DFT results

Formula	Symmetry	Method	Result
AgIr2S4	Fd-3m, no. 227	r2SCAN	ΔH_f -0.43 eV/atom
Sc5Ge4	C2/m, no. 12	r2SCAN	elastic stiffness C46 -1.9 GPa
Ba2RhCu	P63/mmc, no. 194	r2SCAN+rVV10	mean Ba Bader volume 45.0 Å³; mean Rh Bader volume 28.0 Å³; mean Cu Bader volume 19.7 Å³
Ti3CoNi2	P-3m1, no. 164	r2SCAN	Ti 3d projected DOS at the Fermi level (states/eV per Ti atom) 1.19; Co 3d projected DOS at the Fermi level (states/eV per Co atom) 0.29; Ni 3d projected DOS at the Fermi level (states/eV per Ni atom) 0.70
La2Rh4GaAs3	P-4m2, no. 115	r2SCAN	magnitude of e²qQ/h at the Ga site 24.0 MHz; highest nuclear quadrupole resonance frequency of gallium 12.0 MHz
Mn3VO8	Cmc21, no. 36	r2SCAN+U	EFG tensor eigenvalue V_zz for V 8.80 ×10²¹ V/m²; η_Q(V) 0.09; magnitude of e²qQ/h at the V site 11.1 MHz; highest nuclear quadrupole resonance frequency of vanadium 2.37 MHz
Na2Ni(SeO3)2	P-3, no. 147	HSE06	maximum absolute site-projected moment within Ni spheres 1.74 μB
Sc2CoGaC	P4/mmm	r2SCAN	EFG tensor eigenvalue V_zz for Sc -8.56 ×10²¹ V/m²; η_Q(Sc) 0.23; magnitude of e²qQ/h at the Sc site 45.6 MHz; highest nuclear quadrupole resonance frequency of scandium 9.71 MHz; EFG tensor eigenvalue V_zz for Co -11.2 ×10²¹ V/m²; η_Q(Co) 0.03